Relaxed structures from a DFT study of SiH3SiH2SiH2 adsorbed on Ni/Si-terminated NiSi(111) precovered with 1.9 dmap per nm²

They can include metastable forms and reference structures, such as a clean host or a free molecule. Learned potentials proposed many of the starting structures, and made any amorphous part.

A slab (C15H43N3Ni56O3Si67), relaxed in rev-vdW-DF2 with the first 68 atoms held:
187
Lattice="12.7812 0 0 -2.3901 12.0786 0 0 0 27.5" pbc="T T F"
Si 12.391 1.375 6
Si 5.402 4.395 6
Si 11.195 7.415 6
Si 4.207 10.434 6
Ni 7.761 0.351 6.214
Ni 0.773 3.371 6.214
Ni 6.566 6.391 6.214
Ni -0.422 9.41 6.214
Si 2.795 2.331 6.349
Si 8.588 5.351 6.349
Si 1.6 8.37 6.349
Si 7.393 11.39 6.349
Si 8.068 2.721 6.425
Si 1.08 5.741 6.425
Si 6.873 8.76 6.425
Si -0.115 11.78 6.425
Ni 10.09 1.681 6.56
Ni 3.102 4.701 6.56
Ni 8.895 7.721 6.56
Ni 1.907 10.74 6.56
Si 5.46 0.657 6.774
Si 11.253 3.677 6.774
Si 4.265 6.697 6.774
Si 10.058 9.716 6.774
Ni 4.741 2.824 7.511
Ni 10.534 5.844 7.511
Ni 3.546 8.863 7.511
Ni 9.339 11.883 7.511
Ni 1.213 1.257 7.78
Ni 7.007 4.277 7.78
Ni 0.018 7.296 7.78
Ni 5.811 10.316 7.78
Si 7.483 0.404 8.517
Si 0.494 3.424 8.517
Si 6.288 6.443 8.517
Si -0.701 9.463 8.517
Ni 8.646 2.4 8.731
Ni 1.658 5.42 8.731
Ni 7.451 8.439 8.731
Ni 0.463 11.459 8.731
Si 10.668 1.36 8.866
Si 3.16 1.75 8.942
Si 3.68 4.379 8.866
Si 8.953 4.77 8.942
Si 9.473 7.399 8.866
Si 1.965 7.789 8.942
Si 2.485 10.419 8.866
Si 7.758 10.809 8.942
Ni 5.182 0.71 9.077
Ni 10.975 3.73 9.077
Ni 3.987 6.749 9.077
Ni 9.78 9.769 9.077
Si 6.345 2.706 9.291
Si -0.643 5.725 9.291
Si 5.15 8.745 9.291
Si -1.838 11.765 9.291
Ni -0.167 1.853 10.028
Ni 5.627 4.873 10.028
Ni -1.362 7.892 10.028
Ni 4.432 10.912 10.028
Ni 9.087 0.286 10.296
Ni 2.099 3.305 10.296
Ni 7.892 6.325 10.296
Ni 0.903 9.345 10.296
Si 8.368 2.453 11.033
Si 1.38 5.472 11.033
Si 7.173 8.492 11.033
Si 0.185 11.512 11.033
Ni 3.741 1.441 11.235
Ni 8.354 10.508 11.228
Ni 9.519 4.457 11.256
Ni 2.528 7.479 11.302
Si 5.77 0.387 11.407
Si 4.046 3.808 11.447
Si 4.568 6.419 11.419
Si 9.828 6.828 11.436
Si 10.356 9.436 11.405
Si 2.861 9.836 11.406
Si 11.023 0.791 11.494
Si 11.521 3.36 11.461
Ni -0.961 5.719 11.509
Ni 6.055 2.734 11.553
Ni 4.894 8.777 11.591
Ni -2.117 11.813 11.614
Si 1.461 1.71 11.74
Si 6.079 10.762 11.687
Si 7.227 4.744 11.762
Si 0.208 7.76 11.857
Ni 6.492 6.965 12.637
Ni -0.485 9.944 12.587
Ni 7.621 0.888 12.713
Ni 0.647 3.893 12.7
Ni 2.91 5.303 12.849
Ni 1.795 11.402 12.797
Ni 9.956 2.306 12.949
Ni 8.736 8.34 12.864
Si 3.407 1.321 13.612
Si 9.174 4.359 13.631
Ni 10.344 6.444 13.629
Ni 3.341 9.402 13.611
Si 7.977 10.361 13.606
Ni 11.478 0.394 13.738
Ni 4.544 3.43 13.667
Si -0.349 5.626 13.727
Si 2.2 7.376 13.656
Ni 5.607 10.534 13.79
Ni 1.05 1.54 13.907
Si 6.624 2.556 13.852
Ni 6.833 4.745 13.947
Si 4.855 5.844 13.908
Si 10.657 8.884 13.925
Si -1.74 11.388 14.005
Si 11.895 2.71 14.142
Si 3.663 11.675 14.058
Si 9.254 0.372 14.226
Si 2.339 3.465 14.21
Ni -0.123 7.802 14.205
Si 1.203 9.756 14.193
Si 8.173 6.566 14.262
Si 5.169 8.261 14.252
O 11.703 3.535 15.648
O 5.72 0.09 15.652
H -0.272 7.712 15.92
O 5.755 8.391 15.851
H 0.805 5.226 16.181
H 3.163 5.652 16.232
N 9.051 0.394 16.331
N 2.287 3.72 16.256
H 4.323 4.289 16.283
H 10.429 6.454 16.315
Si 0.497 9.068 16.281
H 10.973 1.231 16.431
H 9.647 2.419 16.385
H 8.963 4.61 16.431
H 5.709 6.394 16.406
H 1.868 1.648 16.537
H 7.379 1.673 16.51
N 8.335 6.619 16.541
H 9.825 8.116 16.536
H 6.564 10.345 16.496
H 4.602 10.762 16.487
H 8.205 11.048 16.513
H 3.589 2.091 16.597
C 3.363 4.662 16.666
H 7.214 4.818 16.683
C 4.183 11.762 16.715
C 9.964 1.455 16.8
C -0.269 3.452 16.812
C 1.004 4.312 16.766
C 5.924 7.393 16.843
C 7.704 0.702 16.921
C 2.577 2.406 16.894
C 9.703 7.074 16.863
C 7.17 11.181 16.863
H -0.003 2.395 17.006
C 8.205 5.206 16.957
H 1.606 8.528 17.149
H 7.708 8.498 17.237
H 10.406 10.309 17.21
C 7.376 7.452 17.314
H 3.929 7.726 17.605
Si -0.959 10.258 17.694
H 1.224 4.623 17.803
H 3.383 4.731 17.767
H 2.481 10.985 17.786
H 9.958 1.48 17.904
H 11.596 5.09 17.909
H -0.502 11.675 17.881
H 7.884 0.83 18.005
H 2.517 2.512 17.991
H 10.688 3.568 18.01
C 11.694 3.997 17.991
H 8.363 5.128 18.05
H 9.877 7.001 17.953
C 4.957 7.668 17.991
H 7.156 11.221 17.968
C 3.324 11.664 17.973
H 5.31 0.575 18.242
H 7.457 7.149 18.377
H 5.193 8.633 18.47
H 5.008 6.878 18.757
H 3.907 11.277 18.824
H -0.59 3.766 18.946
H -1.246 7.788 19.712
Si -0.907 9.245 19.816
H 0.472 9.337 20.391
H -1.853 9.85 20.808

A slab (C15H43N3Ni56O3Si67), relaxed in rev-vdW-DF2 with the first 68 atoms held:
187
Lattice="12.7812 0 0 -2.3901 12.0786 0 0 0 27.5" pbc="T T F"
Si 12.391 1.375 6
Si 5.402 4.395 6
Si 11.195 7.415 6
Si 4.207 10.434 6
Ni 7.761 0.351 6.214
Ni 0.773 3.371 6.214
Ni 6.566 6.391 6.214
Ni -0.422 9.41 6.214
Si 2.795 2.331 6.349
Si 8.588 5.351 6.349
Si 1.6 8.37 6.349
Si 7.393 11.39 6.349
Si 8.068 2.721 6.425
Si 1.08 5.741 6.425
Si 6.873 8.76 6.425
Si -0.115 11.78 6.425
Ni 10.09 1.681 6.56
Ni 3.102 4.701 6.56
Ni 8.895 7.721 6.56
Ni 1.907 10.74 6.56
Si 5.46 0.657 6.774
Si 11.253 3.677 6.774
Si 4.265 6.697 6.774
Si 10.058 9.716 6.774
Ni 4.741 2.824 7.511
Ni 10.534 5.844 7.511
Ni 3.546 8.863 7.511
Ni 9.339 11.883 7.511
Ni 1.213 1.257 7.78
Ni 7.007 4.277 7.78
Ni 0.018 7.296 7.78
Ni 5.811 10.316 7.78
Si 7.483 0.404 8.517
Si 0.494 3.424 8.517
Si 6.288 6.443 8.517
Si -0.701 9.463 8.517
Ni 8.646 2.4 8.731
Ni 1.658 5.42 8.731
Ni 7.451 8.439 8.731
Ni 0.463 11.459 8.731
Si 10.668 1.36 8.866
Si 3.16 1.75 8.942
Si 3.68 4.379 8.866
Si 8.953 4.77 8.942
Si 9.473 7.399 8.866
Si 1.965 7.789 8.942
Si 2.485 10.419 8.866
Si 7.758 10.809 8.942
Ni 5.182 0.71 9.077
Ni 10.975 3.73 9.077
Ni 3.987 6.749 9.077
Ni 9.78 9.769 9.077
Si 6.345 2.706 9.291
Si -0.643 5.725 9.291
Si 5.15 8.745 9.291
Si -1.838 11.765 9.291
Ni -0.167 1.853 10.028
Ni 5.627 4.873 10.028
Ni -1.362 7.892 10.028
Ni 4.432 10.912 10.028
Ni 9.087 0.286 10.296
Ni 2.099 3.305 10.296
Ni 7.892 6.325 10.296
Ni 0.903 9.345 10.296
Si 8.368 2.453 11.033
Si 1.38 5.472 11.033
Si 7.173 8.492 11.033
Si 0.185 11.512 11.033
Ni 9.536 4.469 11.244
Ni 3.731 1.45 11.281
Ni 2.522 7.468 11.256
Ni 8.303 10.507 11.271
Si 5.776 0.383 11.407
Si 11.034 0.787 11.444
Si 11.578 3.4 11.413
Si 4.034 3.823 11.436
Si 4.549 6.404 11.439
Si 9.831 6.842 11.424
Si 10.344 9.452 11.396
Si 2.846 9.845 11.427
Ni -0.937 5.759 11.547
Ni 4.839 8.745 11.511
Ni 6.061 2.738 11.583
Ni -2.118 11.805 11.591
Si 7.249 4.729 11.74
Si 1.429 1.728 11.763
Si 0.233 7.764 11.863
Si 6.004 10.787 11.88
Ni 7.716 0.903 12.619
Ni 0.71 3.934 12.613
Ni -0.491 9.948 12.592
Ni 6.449 6.906 12.738
Ni 9.964 2.369 12.78
Ni 8.715 8.377 12.819
Ni 1.767 11.408 12.819
Ni 2.967 5.35 12.892
Si 3.349 1.328 13.65
Ni 4.507 3.401 13.631
Si 9.213 4.389 13.632
Ni 10.303 6.492 13.614
Si 2.227 7.418 13.627
Ni 3.386 9.494 13.623
Si 8.032 10.479 13.646
Ni 11.516 0.471 13.67
Si 5.482 8.671 13.709
Ni 1.021 1.63 13.944
Ni 6.878 4.561 13.903
Si -0.55 5.413 13.886
Si 10.639 8.877 13.912
Si 3.702 11.9 13.942
Si 6.435 2.337 13.971
Si 11.862 2.843 14.014
Si -1.716 11.432 13.964
Si 4.895 5.688 14.075
Si 2.34 3.544 14.239
Ni -0.151 7.71 14.158
Si 1.201 9.687 14.2
Ni 5.732 10.861 14.211
Si 9.348 0.778 14.296
Si 8.129 6.589 14.275
O 4.786 6.187 15.69
O 9.206 1.391 15.847
O 7.979 6.872 15.917
H -0.409 7.731 15.915
H 2.769 6.312 16.066
H 5.863 8.414 16.24
N 2.292 3.752 16.301
H 1.003 5.458 16.348
H 9.935 6.287 16.274
Si 0.533 8.951 16.289
H 7.399 9.309 16.316
H 3.79 9.606 16.293
H 4.393 3.872 16.4
N 5.684 10.527 16.441
H 7.299 0.925 16.496
H 1.381 1.841 16.499
H 0.19 3.874 16.481
H 3.17 1.836 16.552
C 3.688 5.922 16.551
H 9.746 8.787 16.552
C 6.382 9.258 16.714
C 3.534 4.412 16.831
C 1.073 4.455 16.786
C 9.086 6.739 16.827
H 3.736 11.32 16.751
C 8.341 0.911 16.875
C 2.268 2.375 16.871
C 4.288 10.382 16.893
H 1.653 8.293 17.043
H 7.435 11.475 17.124
H -1.499 11.319 17.203
C 6.345 11.57 17.254
C 9.521 8.085 17.373
H 8.35 4.826 17.47
H 8.205 2.873 17.737
H 4.035 7.745 17.665
H 11.329 5.626 17.782
H 6.418 9.071 17.808
Si -0.497 10.4 17.829
H 4.436 0.339 17.872
H 3.527 4.238 17.922
H 1.109 4.524 17.887
C 8.626 5.798 17.939
C 3.926 6.672 17.855
H 2.241 2.447 17.971
H 10.422 7.953 17.985
H 8.746 8.524 18.018
H 4.265 10.107 17.967
C 8.447 1.854 18.057
H 10.675 3.999 18.125
H 4.847 6.305 18.337
H 6.114 11.374 18.322
H 7.705 6.223 18.373
H 9.47 1.85 18.466
H 3.081 6.525 18.545
C 10.839 5.014 18.554
Si 1.218 11.645 18.849
H 7.746 1.558 18.853
N 9.612 5.655 19.004
H -1.162 9.691 18.971
H 11.533 4.923 19.403
H 2.135 10.724 19.59
H 3.054 0.547 19.837
H 8.744 3.958 20.011
C 9.058 5.01 20.184
H 8.18 5.574 20.531
H 9.807 5.012 20.99

A slab (C15H43N3Ni56O3Si67), relaxed in rev-vdW-DF2 with the first 68 atoms held:
187
Lattice="12.7812 0 0 -2.3901 12.0786 0 0 0 27.5" pbc="T T F"
Si 12.391 1.375 6
Si 5.402 4.395 6
Si 11.195 7.415 6
Si 4.207 10.434 6
Ni 7.761 0.351 6.214
Ni 0.773 3.371 6.214
Ni 6.566 6.391 6.214
Ni -0.422 9.41 6.214
Si 2.795 2.331 6.349
Si 8.588 5.351 6.349
Si 1.6 8.37 6.349
Si 7.393 11.39 6.349
Si 8.068 2.721 6.425
Si 1.08 5.741 6.425
Si 6.873 8.76 6.425
Si -0.115 11.78 6.425
Ni 10.09 1.681 6.56
Ni 3.102 4.701 6.56
Ni 8.895 7.721 6.56
Ni 1.907 10.74 6.56
Si 5.46 0.657 6.774
Si 11.253 3.677 6.774
Si 4.265 6.697 6.774
Si 10.058 9.716 6.774
Ni 4.741 2.824 7.511
Ni 10.534 5.844 7.511
Ni 3.546 8.863 7.511
Ni 9.339 11.883 7.511
Ni 1.213 1.257 7.78
Ni 7.007 4.277 7.78
Ni 0.018 7.296 7.78
Ni 5.811 10.316 7.78
Si 7.483 0.404 8.517
Si 0.494 3.424 8.517
Si 6.288 6.443 8.517
Si -0.701 9.463 8.517
Ni 8.646 2.4 8.731
Ni 1.658 5.42 8.731
Ni 7.451 8.439 8.731
Ni 0.463 11.459 8.731
Si 10.668 1.36 8.866
Si 3.16 1.75 8.942
Si 3.68 4.379 8.866
Si 8.953 4.77 8.942
Si 9.473 7.399 8.866
Si 1.965 7.789 8.942
Si 2.485 10.419 8.866
Si 7.758 10.809 8.942
Ni 5.182 0.71 9.077
Ni 10.975 3.73 9.077
Ni 3.987 6.749 9.077
Ni 9.78 9.769 9.077
Si 6.345 2.706 9.291
Si -0.643 5.725 9.291
Si 5.15 8.745 9.291
Si -1.838 11.765 9.291
Ni -0.167 1.853 10.028
Ni 5.627 4.873 10.028
Ni -1.362 7.892 10.028
Ni 4.432 10.912 10.028
Ni 9.087 0.286 10.296
Ni 2.099 3.305 10.296
Ni 7.892 6.325 10.296
Ni 0.903 9.345 10.296
Si 8.368 2.453 11.033
Si 1.38 5.472 11.033
Si 7.173 8.492 11.033
Si 0.185 11.512 11.033
Ni 8.329 10.508 11.249
Ni 3.719 1.441 11.261
Ni 9.526 4.463 11.277
Ni 2.539 7.5 11.266
Si 5.74 0.377 11.44
Si 11.559 3.391 11.434
Si 4.573 6.419 11.404
Si 9.822 6.844 11.449
Si 10.351 9.438 11.437
Si 2.832 9.884 11.419
Si 11.024 0.8 11.462
Si 4.04 3.798 11.455
Ni 4.856 8.788 11.548
Ni -2.139 11.78 11.535
Ni 6.053 2.72 11.554
Ni -0.935 5.763 11.59
Si 0.245 7.761 11.745
Si 6.048 10.778 11.745
Si 1.424 1.723 11.797
Si 7.22 4.731 11.761
Ni 0.697 3.938 12.625
Ni 6.519 6.945 12.566
Ni 7.612 0.876 12.751
Ni 2.968 5.362 12.803
Ni -0.568 9.961 12.774
Ni 9.948 2.341 12.879
Ni 8.752 8.388 12.876
Ni 1.757 11.403 12.887
Si 9.14 4.382 13.627
Si 2.15 7.34 13.636
Ni 3.308 9.42 13.577
Si 7.986 10.449 13.628
Ni 11.541 0.447 13.665
Si 3.393 1.422 13.655
Ni 4.565 3.488 13.664
Ni 10.283 6.451 13.673
Si -1.529 11.706 13.808
Si 6.576 2.534 13.863
Si -0.568 5.359 13.937
Ni -0.162 7.606 13.905
Si 5.259 8.391 13.86
Ni 5.652 10.631 13.899
Ni 1.076 1.803 14.011
Ni 6.847 4.752 13.96
Si 4.892 5.879 13.968
Si 10.644 8.74 14.079
Si 11.82 2.794 14.164
Si 1.17 9.554 14.228
Si 3.635 11.678 14.172
Si 9.312 0.583 14.289
Si 2.367 3.701 14.327
Si 8.113 6.651 14.258
O 10.514 9.305 15.689
O 3.333 11.977 15.819
O 9.094 0.748 15.936
H 9.568 3.506 15.96
H 8.502 9.541 16.018
H 3.203 9.086 16.129
H 0.905 11.858 16.25
H 6.722 8.748 16.255
N 1.217 9.759 16.292
H 4.016 5.507 16.433
N 7.947 7.01 16.352
H -0.578 10.857 16.405
H 11.461 0.592 16.503
N 11.425 2.701 16.465
H 7.325 2.817 16.492
Si 2.855 4.544 16.495
H 10.038 7.07 16.536
H 5.847 7.208 16.455
H -0.438 8.441 16.494
C 9.396 9.14 16.542
H 5.344 10.344 16.492
H 6.973 5.141 16.561
H 1.173 7.66 16.635
H 0.257 1.386 16.712
H 0.45 3.724 16.691
H 11.795 4.775 16.672
C 0.467 10.97 16.721
C 9.995 2.903 16.781
H 8.749 5.107 16.76
C 6.74 7.775 16.753
C 2.636 9.765 16.789
C 9.178 7.656 16.902
C 0.579 8.547 16.889
C 3.373 11.101 16.939
C 11.973 1.437 16.98
C 9.109 1.683 17.001
C -0.586 3.816 17.031
C 7.84 5.671 16.982
H 4.44 1.841 17.119
C 7.704 2.198 17.321
H 1.809 5.302 17.283
C 4.799 10.735 17.366
H 6.997 1.374 17.453
H 9.904 10.99 17.536
H 9.926 3.493 17.715
H 5.349 11.601 17.742
H 2.618 9.323 17.801
C 9.643 9.96 17.803
H 0.511 11.064 17.821
H 2.889 11.672 17.755
H 9.488 1.123 17.88
Si 3.552 2.776 17.878
H 6.742 7.907 17.851
H 9.121 7.546 18.002
H 0.549 8.672 17.986
H 11.865 1.386 18.081
H -0.614 3.786 18.138
H 7.724 5.787 18.073
H 7.72 2.803 18.242
H 4.781 9.965 18.155
H 2.385 1.971 18.384
H 10.474 9.532 18.388
H 8.743 9.975 18.438
H 5.833 4.473 19.328
Si 4.724 3.56 19.753
H 5.345 2.471 20.575
H 3.827 4.349 20.653

A slab (C15H43N3Ni56O3Si67), relaxed in rev-vdW-DF2 with the first 68 atoms held:
187
Lattice="12.7812 0 0 -2.3901 12.0786 0 0 0 27.5" pbc="T T F"
Si 12.391 1.375 6
Si 5.402 4.395 6
Si 11.195 7.415 6
Si 4.207 10.434 6
Ni 7.761 0.351 6.214
Ni 0.773 3.371 6.214
Ni 6.566 6.391 6.214
Ni -0.422 9.41 6.214
Si 2.795 2.331 6.349
Si 8.588 5.351 6.349
Si 1.6 8.37 6.349
Si 7.393 11.39 6.349
Si 8.068 2.721 6.425
Si 1.08 5.741 6.425
Si 6.873 8.76 6.425
Si -0.115 11.78 6.425
Ni 10.09 1.681 6.56
Ni 3.102 4.701 6.56
Ni 8.895 7.721 6.56
Ni 1.907 10.74 6.56
Si 5.46 0.657 6.774
Si 11.253 3.677 6.774
Si 4.265 6.697 6.774
Si 10.058 9.716 6.774
Ni 4.741 2.824 7.511
Ni 10.534 5.844 7.511
Ni 3.546 8.863 7.511
Ni 9.339 11.883 7.511
Ni 1.213 1.257 7.78
Ni 7.007 4.277 7.78
Ni 0.018 7.296 7.78
Ni 5.811 10.316 7.78
Si 7.483 0.404 8.517
Si 0.494 3.424 8.517
Si 6.288 6.443 8.517
Si -0.701 9.463 8.517
Ni 8.646 2.4 8.731
Ni 1.658 5.42 8.731
Ni 7.451 8.439 8.731
Ni 0.463 11.459 8.731
Si 10.668 1.36 8.866
Si 3.16 1.75 8.942
Si 3.68 4.379 8.866
Si 8.953 4.77 8.942
Si 9.473 7.399 8.866
Si 1.965 7.789 8.942
Si 2.485 10.419 8.866
Si 7.758 10.809 8.942
Ni 5.182 0.71 9.077
Ni 10.975 3.73 9.077
Ni 3.987 6.749 9.077
Ni 9.78 9.769 9.077
Si 6.345 2.706 9.291
Si -0.643 5.725 9.291
Si 5.15 8.745 9.291
Si -1.838 11.765 9.291
Ni -0.167 1.853 10.028
Ni 5.627 4.873 10.028
Ni -1.362 7.892 10.028
Ni 4.432 10.912 10.028
Ni 9.087 0.286 10.296
Ni 2.099 3.305 10.296
Ni 7.892 6.325 10.296
Ni 0.903 9.345 10.296
Si 8.368 2.453 11.033
Si 1.38 5.472 11.033
Si 7.173 8.492 11.033
Si 0.185 11.512 11.033
Ni 3.737 1.438 11.27
Ni 9.527 4.461 11.253
Ni 2.526 7.482 11.258
Ni 8.328 10.505 11.278
Si 5.764 0.373 11.434
Si 11.04 0.775 11.44
Si 11.539 3.385 11.419
Si 4.547 6.407 11.415
Si 10.363 9.438 11.444
Si 2.849 9.845 11.444
Si 4.048 3.792 11.463
Si 9.836 6.828 11.455
Ni 6.067 2.73 11.585
Ni -0.93 5.754 11.58
Ni 4.87 8.773 11.574
Ni -2.107 11.794 11.585
Si 1.444 1.713 11.745
Si 7.24 4.723 11.727
Si 0.225 7.772 11.762
Si 6.025 10.789 11.771
Ni 0.693 3.893 12.56
Ni 6.491 6.905 12.576
Ni 7.672 0.919 12.657
Ni -0.516 9.986 12.689
Ni 9.937 2.315 12.813
Ni 2.947 5.337 12.824
Ni 8.722 8.352 12.835
Ni 1.739 11.376 12.836
Si 3.374 1.359 13.65
Si 9.163 4.343 13.64
Si 2.173 7.369 13.641
Ni 3.336 9.463 13.639
Ni 11.489 0.421 13.659
Ni 4.499 3.435 13.699
Ni 10.28 6.44 13.674
Si 7.979 10.412 13.657
Ni 1.018 1.576 13.902
Ni 6.806 4.561 13.868
Si -0.545 5.34 13.939
Ni -0.173 7.609 13.92
Si 5.271 8.365 13.935
Si 11.861 2.796 13.989
Si 4.884 5.806 13.976
Si 10.656 8.821 13.972
Ni 5.645 10.648 13.951
Si 3.679 11.832 13.959
Si 6.394 2.287 14.148
Si 8.07 6.549 14.237
Si 1.148 9.579 14.241
Si -1.819 11.376 14.172
Si 9.293 0.576 14.269
Si 2.265 3.577 14.254
O 7.665 6.776 15.843
O 9.196 1.132 15.852
O 1.073 9.697 15.905
H 0.658 11.709 16.137
H 6.497 0.159 16.45
H 9.292 7.948 16.38
H 9.423 9.94 16.432
N 6.616 2.229 16.484
H 4.849 3.374 16.451
Si 1.899 4.118 16.528
H 6.997 4.296 16.511
N -1.845 11.399 16.523
H 8.848 11.63 16.467
H -0.041 1.344 16.595
H 4.592 1.612 16.568
H 8.455 3.268 16.574
H 2.231 7.341 16.632
C 0.606 10.766 16.721
H 1.708 1.075 16.757
H -1.433 7.348 16.839
H -1.099 9.465 16.814
C 5.221 2.447 16.909
C 7.426 3.374 16.933
H 0.448 4.096 16.915
H 4.331 6.144 16.937
C 8.49 7.354 16.863
C 9.589 10.93 16.874
H 6.208 11.552 16.944
C 8.55 0.583 16.995
C 0.722 0.687 17.035
C 7.049 0.921 17.03
H 9.523 5.452 16.975
H 7.196 9.074 17.122
C -0.851 10.488 17.128
Si 2.863 6.137 17.257
H 2.537 3.074 17.408
H -0.901 5.806 17.544
H 2.569 10.961 17.605
C 9.152 6.234 17.676
C 7.609 8.247 17.72
C -1.297 6.817 17.792
C 1.526 10.856 17.932
H 5.164 2.526 18.011
H 7.41 3.446 18.037
H 9.481 10.861 17.973
H 0.626 0.696 18.139
H 6.707 0.842 18.081
H 6.766 7.658 18.115
H 10.353 0.709 18.189
C 9.307 1.037 18.243
H -0.968 10.538 18.23
H 9.303 2.129 18.35
H 8.379 5.771 18.311
H -0.54 7.349 18.389
N 10.226 6.741 18.527
H 1.446 9.938 18.535
H 8.188 8.654 18.563
H 1.256 11.717 18.564
H 8.854 0.595 19.143
H 10.678 4.883 19.502
Si 2.682 6.287 19.593
C 10.394 5.938 19.73
H 1.26 6.171 20.044
H 3.218 7.583 20.119
H 3.453 5.18 20.241
H 9.462 5.93 20.311
H 11.19 6.37 20.354
